- fcc Rh(111) / 4 atomic planes of W2N (fcc metal with ordered N in half of its octahedral holes)(001) / fcc Rh(111) junction, bottom-up layer order, 15:5:15 surface meshes in the common cell, largest strain 2%, in-plane misorientation of close-packed rows 4° between layers 1 and 2 and 4° between layers 2 and 3, crystal axes of the two leads aligned: r²SCAN (remark: an idealized interface; a layer is distorted or partly rebuilt; a lower structure may exist) net Bader charge per area of the lower Rh -3.6 e/nm², net Bader charge per area of the W2N 7.2 e/nm², net Bader charge per area of the upper Rh -3.6 e/nm²
- wurtzite AlN with Mg on 8.33% of the cation sites and O on 8.33% of the anion sites, stress-free, one quasi-random Al44Mg4N44O4 cell: HSE06 (remark: the same calculation in r2SCAN+rVV10 missed its lab check) optical permittivity perpendicular to c 4.02, optical permittivity along c 4.19
- bulk Cu (space group Fm-3m), etch reaction Cu(s) + HCl(g) + pyridine(g) → CuCl(py)(g) + 0.5 H2(g) (py = pyridine): r2SCAN+rVV10 overall reaction energy per atom removed 0.18 eV
- the gas-phase oxidative addition Ir(acac) + NH3 → IrH(acac)(NH2), acac: acetylacetonate: ωB97M-V//ωB97X-D3(BJ) (remark: this method missed its lab check on transition metals' reaction enthalpies) reaction enthalpy at 298 K -204.9 kJ/mol, Gibbs energy of reaction at 100 °C and 1 bar -149.5 kJ/mol, Gibbs energy of reaction at 200 °C and 1 bar -134.9 kJ/mol, Gibbs energy of reaction at 300 °C and 1 bar -120.5 kJ/mol, Gibbs energy of reaction at 400 °C and 1 bar -106.5 kJ/mol
- bare Mo(110), reaction [C4H9S]* + Mo(C6H6)2 → [C4H9S]Mo(C6H6)* + C6H6 at a full inhibitor layer of butanethiol (bound by BuSH → C4H9S* + ½ H2; 5.9 per nm²), less one molecule per cell,, 1.54 nm² cell, gas at 10 Pa: transition-state theory on r2SCAN+rVV10 (remark: not checked against measurements; a structure isn't fully relaxed; from a constrained structure, not a true saddle; its electronic state is in doubt; the final products' energy is unknown; with estimated vibrations) log10 of the net rate per site in s⁻¹, ignoring competing reactions (150 °C) -56.5, log10 of the net rate per site in s⁻¹, ignoring competing reactions (250 °C) -45.9, log10 of the net rate per site in s⁻¹, ignoring competing reactions (350 °C) -38.6
- bare Ru(0001), HfCl4 adsorbed on a full inhibitor layer of benzenethiol (bound by PhSH → C6H5* + S* + ½ H2; 1.9 per nm²), 1.57 nm² cell, gas at 10 Pa: transition-state theory on rev-vdW-DF2//r2SCAN+rVV10 (remark: not checked against measurements; the inhibitors move aside, over an unknown barrier; with estimated vibrations) log10 of the equilibrium fractional coverage by the intact molecule, ignoring reactions (250 °C) -9.9
- slab model of the tetragonal HfO₂ (101) surface (P42/nmc, free-standing, 5 cation layers), Miller indices referred to a 3.6 × 3.6 × 5.2 Å cell, NH substituted for O, 2 per 45 Å² surface cell on each side: PBEsol on r2SCAN+rVV10 geometries (remark: not checked against measurements; it may have no barrier to the lower form; only metastable) surface energy (mean of both faces, relative to the crystal and free NH3 and H2O at 0 K) 1.88 J/m², energy relative to the bulk monoclinic (P21/c) phase and free NH3 and H2O at 0 K 660.3 meV per cation, energy change from the bare film (per O replaced by NH, taking up NH3 and giving off H2O, negative if favorable) 0.895 eV
- Al₀.₂₅Ga₀.₇₅N coherently grown on (0001)-oriented GaN, Ga atom (bonded to 4 N at 1.94 to 1.96 Å; 3.4 Å from the defect's centre; 1.6 Å into the Al0.25Ga0.75N from the interface at the Ga face (0001) of GaN) at interstitial H (charge +1; 2.7 Å into the Al0.25Ga0.75N from the interface at the Ga face (0001) of GaN) in a stack: HSE06 (remark: one small model of the interface; the alloy is an ordered stand-in) intrinsic-atomic-orbital (IAO) charge of Ga (ground state) 0.86 e
- CaF₂ (space group No. 225), cubic fluorite, shear plane (111), shear direction [112̄], all other σ_ij = 0: r²SCAN (remark: past the first instability in r2SCAN) strain normal to the plane (at 28% shear strain) 0.5 %
- bare (110) face of NiAl, N atom (bonded to 2 C and Si) of intact adsorbed SiH2(NMe2)2, coverage 1.08 × 10¹⁴ cm⁻²: r2SCAN ΔSCF on r2SCAN+rVV10 geometries (remark: its lab check passed, but had no case like this; the hole is probably overscreened in this small cell) core-level N 1s binding energy (from the Fermi level, calibrated to one measured line) 398.86 eV
- interstitial O in a stack of monoclinic HfO2(010) between Mo(110) electrodes with 5.6 more O per nm², 3.8 Å from the electrode's outer plane at interface 1, in the monoclinic HfO2, 9.4×10¹³ per cm²: r²SCAN (remark: one site in one model; the defect moves or rebonds away from this site; only one void was searched; not checked against measurements) formation energy at the electrode's Fermi level (against O2 molecules) -3.90 eV
- pyrite-type OsO₂, r2SCAN-optimized geometry: PBEsol + Boltzmann transport with a constant relaxation time (remark: the same calculation in r2SCAN missed its lab check on Hall coefficients for a constant mean free path) ordinary weak-field Hall coefficient at 295 K (negative if electron-like) 2.43 ×10⁻¹⁰ m³/C
- pristine W(110), reaction [C4H10O3P]H* + Hf(NEtMe)4 → [C4H10O3P]Hf(NEtMe)3* + HNEtMe (Hf(NEtMe)4 = tetrakis(ethylmethylamido)hafnium) at a full inhibitor layer of butylphosphonic acid (bound by BuPO3H2 → PC4H10O3* + ½ H2; 5.4 per nm²), less one molecule per cell,, supercell area 1.48 nm², p_gas = 10 Pa: transition-state theory on rev-vdW-DF2//r2SCAN+rVV10 (remark: not checked against measurements; a higher saddle may lie on the way; an unconfirmed saddle; the reference layer relaxed to a lower form; with estimated vibrations) Arrhenius activation energy of the reaction from the adsorbed state (250 °C) 0.87 eV, log10 of the rate constant of the reaction from the adsorbed state in s⁻¹ (250 °C) 1.0, log10 of the reaction probability per collision (250 °C) -14.8
- unimolecular decomposition IrFCl₂⁻ → F⁻ + IrCl₂ in vacuum: ωB97M-V//ωB97X-D3(BJ) (remark: not checked against measurements) dissociation energy at 0 K 3.19 eV
- gaseous POCl2, name: dichlorooxophosphorus: ωB97M-V without VV10//ωB97X-D3(BJ) dipole moment 2.10 D
- single adatom of Cu on Ta(110) with one quarter of its top-layer sites taken by Au: transition-state theory on RPBE with r2SCAN+rVV10's prefactor (remark: not checked against measurements; the added element's arrangement is assumed; the prefactor is assumed, and may be tenfold off) rate per path of exchange with a surface atom (25 °C) 1.9 s⁻¹, rate per path of exchange with a surface atom (100 °C) 520 s⁻¹, rate per path of exchange with a surface atom (250 °C) 310000 s⁻¹, rate per path of exchange with a surface atom (400 °C) 1.1e+07 s⁻¹
- L21 ScNi₂Ga: PBEsol + Boltzmann transport with electron-phonon scattering (remark: the same calculation in r2SCAN missed its lab check) phonon-limited resistivity at 295 K 19.4 μΩ cm, electron mean free path at 295 K, as ρλ over the phonon-limited resistivity 4.46 nm
- YSi (CrB-type) (010) plane, Y-terminated, no roughness or adsorbates, (Si) subsurface layer 0.68 Å below the top layer as cut, p(1×1) cell: r²SCAN relaxation of the top interlayer spacing (negative if it contracts) -16.6 %
- monoclinic (P21/c) ZrO2 with Mg on 3.12% of the cation sites and Ta on 6.25% of the cation sites, stress-free, one quasi-random Zr29Ta2MgO64 cell: LDA (remark: not checked against measurements) shortest edge of the pseudocubic cell 5.068 Å, middle edge of the pseudocubic cell 5.166 Å, longest edge of the pseudocubic cell 5.229 Å
- a free-standing (010) film of 4 cation layers cut from polar orthorhombic (Pca21) Hf0.5Zr0.5O2, polar axis c, Hf and Zr in alternate planes, in-plane lattice relaxed, with areas as cut, bare: one-shot HSE06 on r2SCAN+rVV10 orbitals and geometries (remark: not checked against measurements; the k-mesh can miss a band edge) electron affinity (from the bulk band edge, mean of both faces) 2.83 eV
- Mo((CH₃)₃CNH)(NH₂)(ad) → Mo(NH₂)(ad) + (CH₃)₃CNH(ad) (β-Mo₂N(001) slab, Mo/N termination): harmonic transition-state theory on optB88-vdW//rev-vdW-DF2 (remark: the same calculation in rev-vdW-DF2 missed its lab check on barriers) log10 of the backward rate constant in s⁻¹ (300 °C, per site at unit coverages) 11.8
- the gas-phase dissociative electron attachment e⁻ + Ta(OMe)5 → Ta(OMe)4⁻ + OCH3: PBE0-D3(BJ)//ωB97X-D3(BJ) (remark: not checked against measurements) thermochemical threshold energy at 0 K 3.69 eV
- the gas-phase dissociation Se(tBu)Cl⁻ → SeCl + tBu⁻: ωB97M-V//ωB97X-D3(BJ) (remark: not checked against measurements) dissociation energy at 0 K 4.09 eV
- freestanding anatase-phase (I41/amd) TiO₂ nanosheet with (101) faces and 3 cation layers, clean surface: r2SCAN+rVV10 (remark: not checked against measurements) effective coordination number in cation layer 1 (counted from the surface, mean of both faces) 5.1, effective coordination number in cation layer 2 (counted from the surface, mean of both faces) 5.9